* ZnMoO4 (#13): MACE-MPA-0 (machine-learned potential) lowest ω_opt(Γ) (< 0 if imaginary) 78.73 cm^-1
* ordered Cs0.5K0.5LiSnS2 (#8): MACE-MPA-0 (machine-learned potential) lowest ω_opt(Γ) (< 0 if imaginary) 19.22 cm^-1
* WTi2S2Se4 (#8): rVV10 lowest ω_opt(Γ) (< 0 if imaginary) 64.44 cm^-1
* ZnSe (R3m): r2SCAN lowest ω_opt(Γ) (< 0 if imaginary) 33.35 cm^-1, average high-frequency dielectric constant 6.369, orientationally averaged refractive index in the long-wavelength limit 2.524 [lab value: ZnSe (F-43m): refractive index 2.66 (wavelength given as 500-600 nm); ZnSe (zincblende, F-43m): electronic permittivity 6.1]
* Cu2Si (#225), cell parameters taken from Cu2Ge: PET-OMat-S (machine-learned potential) lowest ω_opt(Γ) (< 0 if imaginary) 128.4 cm^-1
* ordered Mg0.2Cd0.8O (#87), -2% (100) biaxial strain: HSE06 lowest ω_opt(Γ) (< 0 if imaginary) 100.2 cm^-1
* AgPbF6 (#2): PBEsol lowest ω_opt(Γ) (< 0 if imaginary) 52.15 cm^-1
* Hf2PdAg (Fm-3m): HSE06 lowest ω_opt(Γ) (< 0 if imaginary) 26.66 cm^-1
* Au3VSSe3 (#160): LDA lowest ω_opt(Γ) (< 0 if imaginary) 22.18 cm^-1
* LuZnSn2 (#129): PBEsol lowest ω_opt(Γ) (< 0 if imaginary) 47.82 cm^-1
* ordered Sn0.25Ge0.75Se0.75Te0.25 (#6), -0.8% (001) biaxial strain: r²SCAN+rVV10 lowest ω_opt(Γ) (< 0 if imaginary) 33.10 cm^-1
* Mn2FeIn (#216): MACE-MPA-0 (machine-learned potential) (remark: not the ground state) lowest ω_opt(Γ) (< 0 if imaginary) 151.2 cm^-1
* ordered Sr0.5Ca0.5Ag (#225): PBEsol lowest ω_opt(Γ) (< 0 if imaginary) 54.52 cm^-1, dimensionless electron–phonon coupling λel-ph 0.383, electronic mean free path at T = 300 K 7.973 nm
* TiSiO4 (#216), -1.5% (001) biaxial strain: PBEsol lowest ω_opt(Γ) (< 0 if imaginary) -58.86 cm^-1
* Sc2SiGe (Amm2), +3.38% shear strain between [010] and [001]: HSE06 lowest ω_opt(Γ) (< 0 if imaginary) 151.8 cm^-1
* KNa2SbO4 (I-42m), on the lattice of RbNa2SbO4: r2SCAN lowest ω_opt(Γ) (< 0 if imaginary) 95.48 cm^-1, average high-frequency dielectric constant 2.637, orientationally averaged refractive index in the long-wavelength limit 1.624, signed birefringence (nε − nω) 0.013
* Pt2AgIn (#123): LDA lowest ω_opt(Γ) (< 0 if imaginary) 94.40 cm^-1
* Ba5Bi2OTe (#123): r2SCAN lowest ω_opt(Γ) (< 0 if imaginary) -42.68 cm^-1
* Ca2Rh3Li (#166): HSE06 lowest ω_opt(Γ) (< 0 if imaginary) 110.2 cm^-1
* SrBi2ZrO6 (#146), under 2 GPa pressure: PBEsol lowest ω_opt(Γ) (< 0 if imaginary) 85.69 cm^-1, average high-frequency dielectric constant 5.792, orientationally averaged refractive index in the long-wavelength limit 2.407, signed birefringence (nε − nω) -0.096
* ZrNbAs (#129): PBEsol lowest ω_opt(Γ) (< 0 if imaginary) 106.6 cm^-1
* LiI (#194): PBEsol (remark: doubtful: two programs disagree under PBEsol) lowest ω_opt(Γ) (< 0 if imaginary) 12.44 cm^-1
* ordered AgAlS0.5Te0.5Se (#5): r2SCAN lowest ω_opt(Γ) (< 0 if imaginary) 29.40 cm^-1, average high-frequency dielectric constant 6.293, orientationally averaged refractive index in the long-wavelength limit 2.509
* Zr2CuB2 (#65): PBEsol lowest ω_opt(Γ) (< 0 if imaginary) 162.4 cm^-1, dimensionless electron–phonon coupling λel-ph 0.410, electronic mean free path at T = 300 K 6.029 nm